DFT results

Q: What does transition-state theory on r2SCAN+rVV10 give for the reaction O-H* + Ru(EtCp)2 → O-Ru(EtCp)* + EtCpH (Ru(EtCp)2 = bis(ethylcyclopentadienyl)ruthenium) at a full inhibitor layer of butanal (bound by butanal + H* → C4H9O*; 3.0 per nm²) on hydroxylated m-ZrO2(-111) with 4.5 bridging OH/nm² (1.33 nm² cell, gas at 10 Pa) (remark: not checked against measurements; from a constrained structure, not a true saddle; with estimated vibrations)?
A: The log10 A (s⁻¹), reaction from the adsorbed state, 250 °C is 12.5 and the lg(k/s⁻¹) for the reaction starting from the adsorbed state, 250 °C is -24.7.

Task: estimate the transition-state theory on r2SCAN+rVV10 result for the reaction Ru(chd)(CO)3 → Ru(chd)(CO)2* + CO (Ru(chd)(CO)3 = tricarbonyl(1,3-cyclohexadiene)ruthenium) at a full inhibitor layer of acetylacetone (enol) (bound by Hacac + NH2* → C5H7O2* + NH3; 3.4 per nm²) on a-Si3N4 slab terminated by NH2 (4.3 nm⁻²) and NH (4.3 nm⁻²) (1.16 nm² cell, gas at 10 Pa) (remark: not checked against measurements; from a constrained structure, not a true saddle; its edge-sharing tetrahedra may be unusually reactive; one patch of a glass that a learned potential made; the slab has a lower form; with estimated vibrations).
Answer: log10 A (s⁻¹), reaction from the adsorbed state, 250 °C 13.4 and lg(k/s⁻¹) for the reaction starting from the adsorbed state, 250 °C -40.6

Q: What does transition-state theory on r2SCAN+rVV10 give for the reaction [C3H9O3Si]* + HfCp(NMe2)3 → NMe2* + [C3H9O3Si]Hf(C5H5)(NMe2)2* (HfCp(NMe2)3 = (cyclopentadienyl)tris(dimethylamido)hafnium) at a full inhibitor layer of trimethoxy(phenyl)silane (bound by SiPh(OMe)3 → SiC9H13O3* + ½ H2; 1.3 per nm²) on clean W(110) (1.48 nm² cell, gas at 10 Pa) (remark: not checked against measurements; with estimated vibrations)?
A: The log10 A (s⁻¹), reaction from the adsorbed state, 250 °C is 8.2 and the lg(k/s⁻¹) for the reaction starting from the adsorbed state, 250 °C is -13.6.

Task: estimate the transition-state theory on r2SCAN+rVV10 result for the reaction RuCp2 → C10H9Ru* + H* (by C-H scission; RuCp2 = bis(cyclopentadienyl)ruthenium) at a full inhibitor layer of butanal (bound by butanal → C4H7O* + ½ H2; 3.8 per nm²), less one molecule per cell, on clean Ru(0001) (1.57 nm² cell, gas at 10 Pa) (remark: not checked against measurements; the inhibitors move aside, over an unknown barrier; with estimated vibrations).
Answer: log10 A (s⁻¹), reaction from the adsorbed state, 250 °C 12.1, lg(k/s⁻¹) for the reaction starting from the adsorbed state, 250 °C 12.3, log10(k_rev/s⁻¹) at 250 °C 4.5 and decadic logarithm of the reaction probability per incident molecule at 250 °C 0.0

Q: What does transition-state theory on r2SCAN+rVV10 give for the reaction [C2H3O2]* + TiCl4 → Cl* + [C2H3O2]TiCl3 at a full inhibitor layer of acetic acid (bound by AcOH + OH* → C2H3O2* + H2O; 3.4 per nm²), less one molecule per cell, on amorphous SiO2 with 4.1 OH per nm² (1.45 nm² cell, gas at 10 Pa) (remark: not checked against measurements; an unconfirmed saddle; one patch of a glass that a learned potential made; the slab has a lower form; with estimated vibrations)?
A: The log10 A (s⁻¹), reaction from the adsorbed state, 250 °C is 13.1 and the lg(k/s⁻¹) for the reaction starting from the adsorbed state, 250 °C is -1.2.

Q: What does transition-state theory on r2SCAN+rVV10 give for the reaction O-H* + Hf(NMe2)4 → O-Hf(NMe2)3* + HNMe2 (Hf(NMe2)4 = tetrakis(dimethylamido)hafnium) at a full inhibitor layer of hexanethiol (bound by HexSH + OH* → C6H13S* + H2O; 4.2 per nm²) on non-crystalline HfO2 with 6.7 surface OH groups per square nanometer (1.19 nm² cell, gas at 10 Pa) (remark: not checked against measurements; a higher saddle may lie on the way; from a constrained structure, not a true saddle; one patch of a glass that a learned potential made; the top may be a constrained point on the way into the layer; with estimated vibrations)?
A: The log10 A (s⁻¹), reaction from the adsorbed state, 250 °C is 7.2 and the lg(k/s⁻¹) for the reaction starting from the adsorbed state, 250 °C is -19.3.

Task: estimate the transition-state theory on r2SCAN+rVV10 result for the reaction [C2H6N]* + RuCp2 → C5H5* + [C2H6N]Ru(C5H5) (RuCp2 = bis(cyclopentadienyl)ruthenium) at a full inhibitor layer of bis(dimethylamino)dimethylsilane (bound by SiMe2(NMe2)2 → SiC4H12N* + C2H6N*; 1.1 per nm²), less one molecule per cell, on pristine (100) surface of TiN (1.78 nm² cell, gas at 10 Pa) (remark: not checked against measurements; from a constrained structure, not a true saddle; with estimated vibrations).
Answer: log10 A (s⁻¹), reaction from the adsorbed state, 250 °C 12.8 and lg(k/s⁻¹) for the reaction starting from the adsorbed state, 250 °C -27.5

Q: What does transition-state theory on r2SCAN+rVV10 give for the reaction [C4H9S]* + SiH3(NiPr2) → NiPr2* + [C4H9S]SiH3 (SiH3(NiPr2) = (diisopropylamino)silane) at a full inhibitor layer of butanethiol (bound by BuSH → C4H9S* + ½ H2; 5.9 per nm²), less one molecule per cell, on clean Mo(110) (1.54 nm² cell, gas at 10 Pa) (remark: not checked against measurements; from a constrained structure, not a true saddle; with estimated vibrations)?
A: The log10 A (s⁻¹), reaction from the adsorbed state, 250 °C is 12.0 and the lg(k/s⁻¹) for the reaction starting from the adsorbed state, 250 °C is -25.0.

Task: estimate the transition-state theory on r2SCAN+rVV10 result for the reaction C2H5* + H2 → C2H6 + H* at a full inhibitor layer of iodoethane (bound by EtI + H* → C2H5* + HI; 4.5 per nm²) on non-crystalline Al2O3 with 7.2 surface OH groups per square nanometer (1.11 nm² cell, gas at 10 Pa) (remark: this method missed its lab check on layers' densities and losses; one patch of a glass that a learned potential made; the slab has a lower form; with estimated vibrations).
Answer: log10 A (s⁻¹), reaction from the adsorbed state, 250 °C 10.0 and lg(k/s⁻¹) for the reaction starting from the adsorbed state, 250 °C -25.0

Task: estimate the transition-state theory on r2SCAN+rVV10 result for the reaction O-[C3H9Si]* + MoCl5 → O-MoCl4* + [C3H9Si]Cl at a full inhibitor layer of (dimethylamino)trimethylsilane (bound by SiMe3(NMe2) + H* → SiC3H9* + C2H7N; 2.8 per nm²) on Cu2O(100) slab with 5.6 bridge-bonded OH per nm² (native Cu oxide model) (1.43 nm² cell, gas at 10 Pa) (remark: not checked against measurements; an unconfirmed saddle; its electronic state is in doubt; the adsorbed precursor is ionized, so this holds only at about one per cell; with estimated vibrations).
Answer: log10 A (s⁻¹), reaction from the adsorbed state, 400 °C 13.0 and lg(k/s⁻¹) for the reaction starting from the adsorbed state, 400 °C -3.7

Task: estimate the transition-state theory on r2SCAN+rVV10 result for the reaction HfCp(NMe2)3 → Hf(C5H5)(NMe2)2* + NMe2* (HfCp(NMe2)3 = (cyclopentadienyl)tris(dimethylamido)hafnium) at a full inhibitor layer of pyridine (bound by pyridine → C5H4N* + ½ H2; 4.7 per nm²), less one molecule per cell, on clean Cu(111) (1.48 nm² cell, gas at 10 Pa) (remark: not checked against measurements; from a constrained structure, not a true saddle; with estimated vibrations).
Answer: log10 A (s⁻¹), reaction from the adsorbed state, 250 °C 9.8 and lg(k/s⁻¹) for the reaction starting from the adsorbed state, 250 °C -20.1

Task: estimate the transition-state theory on r2SCAN+rVV10 result for the reaction Hacac → C5H7O2* + H* (by C-H scission; Hacac = acetylacetone (enol)) on disordered RuO2/Ru(0001) with 3.8 OH nm⁻², a stand-in for ruthenium's native oxide (1.57 nm² cell, gas at 10 Pa) (remark: this method missed its lab check on sticking probabilities; a structure isn't fully relaxed; its electronic state is in doubt; one patch of a glass that a learned potential made; the path was followed in a higher electronic state; with estimated vibrations).
Answer: log10 A (s⁻¹), reaction from the adsorbed state, 250 °C 13.0 and lg(k/s⁻¹) for the reaction starting from the adsorbed state, 250 °C 3.4

Task: estimate the transition-state theory on r2SCAN+rVV10 result for the reaction O-H* + Ru(tmm)(CO)3 → O-Ru(CO)3(tmm·H)* (Ru(tmm)(CO)3 = tricarbonyl(trimethylenemethane)ruthenium) at a full inhibitor layer of butanethiol (bound by BuSH + OH* → C4H9S* + H2O; 2.7 per nm²) on non-crystalline TiO2 with 4.1 surface OH groups per square nanometer (1.46 nm² cell, gas at 10 Pa) (remark: not checked against measurements; a higher saddle may lie on the way; a surface atom is drawn up, over an unknown barrier; an unconfirmed saddle; one patch of a glass that a learned potential made; with estimated vibrations).
Answer: log10 A (s⁻¹), reaction from the adsorbed state, 250 °C 12.7 and lg(k/s⁻¹) for the reaction starting from the adsorbed state, 250 °C -4.1